Computed values

| Compound | Space group | Case | Theory | Remark | Result |
|---|---|---|---|---|---|
| gaseous ZrH(iPr)3 | - | name: hydridotriisopropylzirconium | ωB97M-V//ωB97X-D3(BJ) | not checked against measurements | vertical IP 7.81 eV; first adiabatic ionization energy (cation relaxes to a rearranged structure) 6.91 eV; adiabatic electron affinity (anion optimises to a rearranged structure) 0.27 eV; vertical electron detachment energy of the rearranged anion 0.53 eV |
| initially bare Si(100), with buckled dimers (p(2×2)), then modified (added Br: 1.7 per nm²) | - | recoil ejection of SiBr from the surface, kick along the outward normal to the group SiBr as a whole, which has 3 Si-Si bonds to the surface and whose Si lies 2.08 Å below the highest atom, 1.18 nm² cell at 0 K, one trajectory after a recoil of 16.93 eV | r²SCAN molecular dynamics | - | pull-back force on SiBr at 9.5 fs 3.31 eV/Å; pull-back force on SiBr at 19.47 fs 4.44 eV/Å; pull-back force on SiBr at 29.74 fs 2.80 eV/Å; pull-back force on SiBr at 40.39 fs 2.06 eV/Å; pull-back force on SiBr at 53.41 fs 1.79 eV/Å; pull-back force on SiBr at 65.24 fs 1.51 eV/Å |
| H-decorated O vacancy near the interface of amorphous ZrO2 on amorphous Al2O3 | - | depth in a-Al2O3 = 0.1 Å, relative to interface 1 | DFT-HSE06 | one site in one model; the defect moves or rebonds away from this site; includes a wider rearrangement of the stack; this method missed its lab check | +1/0 CTL referenced to the VBM of amorphous ZrO2 4.22 eV |
| reconstructed fluorinated beta-Ga2O3(010) bearing terminal and bridging F, with 2.2 O/nm² each substituted by 2 F | - | reaction O(surface) + F2(g) → 2 F(surface) + 1/2 O2(g), 1.37 nm² slab cell | rev-vdW-DF2//r²SCAN+rVV10 | not checked against measurements; a rebuilt layer, which a real surface needn't reach | ΔEr averaged over coverage from 0 to this value -3.82 eV |
| bare (111)-oriented Ir | - | band of the Ir-Si stretch of Si bonded to three C and Ir (mixed with the skeletal bend at Si bonded to three C and Ir; one mode per cell) at the reacting site before the step Cl* + SiMe3* → SiMe3Cl (earlier: SiMe3Cl dissociates at its bond to Cl), 1.0 nm² per periodic cell | DFT-PBEsol | - | avg. bond length (stretching bonds) 2.424 Å |
| ZrSiO4 | #141 | H-H pair (H(i)–H(i)), charge -1, spin 1/2, about C1 symmetry, nucleus: O with 1 Si at 1.61 Å and 2 Zr at 2.18 to 2.27 Å, 2.27 Å from the atom with the most spin | DFT-HSE06 | this charge is never the stable one | ¹⁷O A-tensor eigenvalue of smallest magnitude 0.60 MHz; ¹⁷O principal hyperfine coupling constant (middle by magnitude) 6.07 MHz; ¹⁷O A-tensor eigenvalue of largest magnitude 6.33 MHz; core correction A1c to the ¹⁷O Fermi-contact hyperfine coupling 0.62 MHz |
| H2O + Cd(OH)(TeH)(H2O)2 → Cd(OH)2(H2O)2 + TeH2 (in water) | - | 1 molar in pure water, molecules treated as undissociated, explicit solvent omitted | DLPNO-CCSD(T)/CBS//B3LYP-D4 plus ωB97M-V/SMD solvation | checked against only a few measurements | free energy of reaction ΔGr (T = 25 °C) 100.5 kJ mol⁻¹ |
| oxygen-vacancy–fluorine complex near the interface of m-HfO2(001) grown on a-SiO2 | - | located in the monoclinic-phase HfO2, 0.2 Å off interface #1 | DFT-HSE06 | one site in one model; the defect moves or rebonds away from this site; includes a wider rearrangement of the stack; its depth differs with its charge; this method missed its lab check | height of the +1/-1 charge-state transition level above the valence band maximum of monoclinic HfO2 4.40 eV |
| reactant complex of the gas-phase oxidative addition MoHCp(CO)2 + SiH2Cl2 → MoH(SiH2Cl)CpCl(CO)2 | - | total electron spin 0 | ωB97X-D3(BJ) | - | Mayer bond order of the additional H–Si bond between the two reactants 0.31; q_Hirshfeld (first reactant fragment) 0.22 e |
| adsorbed CuCl splitting into Cu* and Cl* on the Al-terminated θ-CuAl2 (001) facet precovered with 5.5 Cu per nm² | - | slab cell with a surface area of 1.46 nm² | r²SCAN+rVV10//rev-vdW-DF2 | this method puts whole depositions too far uphill; an adsorbed state may be short-lived; the surface itself rearranges; the layer has a lower arrangement that the search missed | ΔrE for separately adsorbed species -0.20 eV |
| aminated monoclinic HfO2(001), with 3.8 bridging NH2 and 3.8 bridging OH per nm² | - | F atom (bonded to Hf of the surface; accepting an H bond from N; one of 2 alike) of reacted XeF2 (split into Xe (with no bond to the surface) and 2 × F (on Hf)), coverage 0.95 per nm² | r²SCAN ΔSCF on r²SCAN+rVV10 geometries | its lab check passed, but had no case like this; the surface is metastable, as it has a lower form; other products may be lower | binding energy Eb of the fluorine 1s level with respect to the vacuum level of the surface without adsorbates (calibrated to one measured line) 687.76 eV |
| reaction Ru(Me-amd)2(CO)2* + H* → Ru(Me-amd)(CO)2* + HMe-amd* on Ru(0001) precovered with 10.1 H per nm² | - | 1.59 nm² cell, HMe-amd: N,N'-dimethylacetamidine, Me-amd: N,N'-dimethylacetamidinate | r²SCAN+rVV10//rev-vdW-DF2 | the same calculation in rev-vdW-DF2 missed its lab check on clean surfaces' barriers; the search may have missed a lower arrangement of the layer; the clean surface's value is doubtful; the barrier may be too low, as DFT didn't follow the whole path; the clean surface was searched harder than the layer; the clean surface's cell may differ in width | difference in gas-referenced transition-state energy between the covered and clean surfaces (covered − clean) 0.69 eV |
| hexagonal GaN | - | vacancy-Al pair (V(Ga)–Al(Ga)), total magnetic moment 3 μB for q = 0 and 2 μB for q = -1 | DD-r²SCAN | the spin is unsure; the carrier moves to other atoms on the way, and a lower barrier may exist; the carrier changes its orbital on the way; such barriers missed their lab check, and real ones can be far lower | Marcus-theory energy barrier to hole capture, initial charge -1 0.58 eV |
| amorphous SiO2 with 4.1 OH/nm² | - | gain peak (mostly the antisymmetric Si-O stretch of O bonded to two Si) in the infrared difference spectrum (after less before, reacting groups only, field normal to the surface, 20 cm-1 line width) of the step O-H* + SiMe3(OEt) → O-SiMe2(OEt)* + CH4, 1.5 nm² per periodic cell | r²SCAN+rVV10 | not checked against measurements; one small patch, and a learned potential made the glass; the product may have lower forms | infrared intensity per cell of a single line as high as the gain peak 300 km/mol |
| cation-deficient wurtzite ZnO with 4.17% of cation sites vacant to compensate In on 8.33% of cation sites | - | σ = 0, single SQS configuration, Zn42In4O48 | DFT-r2SCAN | not checked against measurements | clamped static relative permittivity perpendicular to the c axis 8.99; static dielectric constant along c at fixed strain 12.65 |
| α-quartz GeO2 | #152 | Mn-on-Ge substitution | DFT-r2SCAN | - | local magnetic moment on the Mn atom in charge state 0, within its PAW sphere 2.67 Bohr magnetons; local magnetic moment on the Mn atom in charge state -1, within its PAW sphere 3.59 Bohr magnetons |
| gas-phase ligand transfer Ta(N(CH3)2)5 + SiH2Cl2 -> Ta(N(CH3)2)4Cl + SiH2ClN(CH3)2 | - | - | transition-state theory with Eckart tunneling on ωB97M-V//ωB97X-D3(BJ) | not checked against measurements; overstated, as the saddle lies below the reactants | log₁₀[k∞(100 °C)/(cm³ molec⁻¹ s⁻¹)] -17.7; log₁₀[k∞(200 °C)/(cm³ molec⁻¹ s⁻¹)] -17.5; log₁₀[k∞(300 °C)/(cm³ molec⁻¹ s⁻¹)] -17.3; log₁₀[k∞(400 °C)/(cm³ molec⁻¹ s⁻¹)] -17.1 |
| distorted form of the adsorbate-free c-TaN(100) surface | - | Si atom (in SiH; bonded to H, and to N and 2 Ta of the surface) of reacted SiH3 (split into SiH (on N and Ta) and 2 × H (on Ta)), at a coverage of 0.65/nm² | PBEsol ΔSCF on r²SCAN+rVV10 geometries | its lab check passed, but had no case like this; the thin slab distorts; the surface is metastable, as it has a lower form; the slab is probably too thin, so it may be 0.4 eV off; other products may be lower | EB(Si 2p3/2) (EF = 0, calibrated to one experimental line) 99.71 eV |
| reduced-density amorphous InGaZnO4 (ρ = 5.53 g cm⁻³) | - | Ga atom (bonded to 4 O; 2.26 Å from the defect) at interstitial H (charge +1; as a hydroxyl; nearest metals Ga at 2.3 Å, Zn at 2.3 Å, Zn at 2.7 Å, Ga at 2.8 Å and In at 3.0 Å) | DFT-r2SCAN | such values missed their lab check; a learned potential made the glass | ⁷¹Ga C_Q 21.1 MHz; quadrupolar asymmetry parameter ηQ 0.66 |
| cleavage of the Si–O bond in Si(OSiH3)(CH3)2-OSiH3, a molecular model of low-k organosilicate glass, by aqueous H3PO4 + H3O⁺ | - | associative reaction path, 1 M etchant as a preformed complex, 3 added explicit waters | ωB97M-V/C-PCM//B3LYP-D4 | this method missed its lab check | Gibbs free energy barrier at 25 °C (largest rise from the reactants or any preceding minimum) 90.6 kJ mol⁻¹; log10 k (Eyring, per bond, k in s⁻¹, 25 °C, 1 M preassociated etchant) -3.1 |
| in-plane Pd diffusion at the Cu(111)/TiN(111) coincidence interface (N-terminated TiN) | - | 4:3 coincidence cell, rotation angle 30°, TiN strained by -2.4% and -2.4% | DFT-r2SCAN | this method missed its lab check; an idealized interface | activation enthalpy of diffusion in the [-101] direction, including any defect formation enthalpy 1.35 eV; activation enthalpy of diffusion in the [1-21] direction, including any defect formation enthalpy 1.35 eV; minimum activation energy over directions, referenced to bulk diffusion -0.72 eV; Qgb,min − Q_bulk + E_seg -0.71 eV |
| Al2O3 on (001)-oriented Si | - | O atom (bonded to 2 Al at 1.69 to 1.71 Å with an angle of 121°; 3.2 Å from the defect's centre; 2.4 Å into the amorphous Al2O3 from the interface) at a Si dangling bond (backed by two Si and one O) (charge 0; spin moment 1 μB; 0.6 Å into the Si from the interface) in a stack | PBEsol ΔSCF on HSE06 geometries | atoms' shifts narrowly missed their lab check; one small model of the interface; the mean of any spin-split line | ΔBE (O 1s, same atom, with defect minus without) -0.12 eV |
| adsorbate-free GaAs(110) | - | reaction Sn (adatom) + Ga (top layer) → Sn (top layer) + Ga (adatom) (incorporation of an adatom), in-plane supercell area 1.35 nm² | HSE06-D3(BJ)//r²SCAN+rVV10 | not checked against measurements | energy change on incorporation (negative if favorable) -0.11 eV |
| In-As bond breaking by HF2⁻(aq) in InAs modeled as an In(OH)2(H2O)-AsH2 cluster | - | 3 additional explicit H₂O, etchant at 1 mol L⁻¹, path starting with binding of the new group at the metal center | LC-ωPBE-D3(BJ)/SMD//B3LYP-D4 | this method missed its lab check; the vibrations don't confirm a saddle; includes the metal's uptake of water; the metal may hold too few waters | TS4 Gibbs energy ΔG referenced to the separate reactants at 25 °C (In–As bond rupture) 17.4 kJ mol⁻¹ |
| interstitial H in amorphous In-Ga-Sn-Zn oxide (In:Ga:Sn:Zn = 2:1:1:2) | - | 145-atom cell, configuration 3 | r²SCAN + transition-state theory | a learned potential made the glass; the activation energy is too high, to judge by measurements on In-Ga-Zn oxides | activation energy of diffusion for the defect in the +1 charge state, 100–400 °C 0.91 eV; log10 of the diffusion prefactor in cm²/s (charge +1, 100 to 400 °C) -1.9 |
| 4H-SiC | - | Ag-on-Si substitution, 4H polytype, charge +1, spin 1, on the hexagonal site of Si, about C1 symmetry, nucleus: C with 4 Si at 1.87 to 1.89 Å, 2.9 Å from the atom with the most spin | r²SCAN on HSE06 geometries | in a test radical the isotropic part was over 25% off the all-electron value | isotropic HFCC for ¹³C 8.82 MHz; anisotropic ¹³C HFC A_aniso (A∥ = A_iso + 2A_aniso) 2.54 MHz |
| the gas-phase protolysis AlH(CH3)2 + CH3SH → AlH(CH3S)(CH3) + CH4 | - | - | transition-state theory with Eckart tunneling on PW6B95-D3(BJ)//ωB97X-D3(BJ) | the same calculation in ωB97M-V missed its lab check on rates | log₁₀[k∞(100 °C)/(cm³ molec⁻¹ s⁻¹)] -16.1; log₁₀[k∞(200 °C)/(cm³ molec⁻¹ s⁻¹)] -15.8; log₁₀[k∞(300 °C)/(cm³ molec⁻¹ s⁻¹)] -15.5; log₁₀[k∞(400 °C)/(cm³ molec⁻¹ s⁻¹)] -15.3 |
| SiCl on Co/Si-terminated CoSi(100) with 10.2 preadsorbed O atoms/nm² | - | slab cell with a surface area of 1.17 nm² | r²SCAN+rVV10//rev-vdW-DF2 | the same calculation in rev-vdW-DF2 missed its lab check on clean surfaces; the surface itself rearranges; the energy of spin polarization is rev-vdW-DF2's; the layer rearranges into a lower form than its reference; an adsorbed state may be short-lived; may include a further rebuilding of the surface; the slab's lower magnetic state isn't used | formation energy taking SiH4(g), HCl(g) and H2(g) as reference states -1.61 eV |
| diffusion of the pair of substitutional Sn and a vacancy on Ni sites along the (011) twin boundary in MnP-type NiSi | - | - | DFT-r2SCAN | not checked against measurements; the defect's lowest form includes an antisite, and might come apart | segregation energy of the defect from the NiSi lattice interior (negative = trapped at the boundary) -0.80 eV |
| amorphous In-Ga-Zn oxide (In:Ga:Zn = 5:1:6) | - | In atom (bonded to 4 O; to 5 O without the defect; 2.48 Å from the defect) at an O vacancy (charge +2; the missing O was bonded to 3 In and 1 Ga; nearest metals In at 2.4 Å, In at 2.5 Å, Ga at 2.6 Å, In at 2.8 Å and Zn at 3.4 Å) | DFT-r2SCAN | such values missed their lab check, which had only other elements; a learned potential made the glass | quadrupole coupling constant C_Q of ¹¹⁵In -214 MHz; quadrupolar asymmetry parameter ηQ 0.07 |
| gas-phase reaction Ti(N(CH3)2)4 + Si(NH2)4 → Ti(N(CH3)2)3(NH2) + Si(NH2)3(N(CH3)2) | - | second reactant: a molecular model of an amino group; surface modeled: silicon nitride | PW6B95-D3(BJ)//ωB97X-D3(BJ) | not checked against measurements | enthalpy of reaction at 298 K 15.1 kJ mol⁻¹ |
| one Cl atom interacting with a free-standing 1H-WSe2 monolayer containing one V_Se on its top face | - | - | rev-vdW-DF2 on r²SCAN+rVV10 geometries | r2SCAN+rVV10 missed the one such barrier measured; bonds of the sheet break open; partly strain, at r2SCAN+rVV10's lattice constant | relative energy ΔE at the permeation TS (vs. free atom) 3.64 eV; energy of the penetration transition state referenced to ½ Cl2 5.06 eV; ETS for crossing the sheet vs an adatom on the pristine sheet 4.80 eV |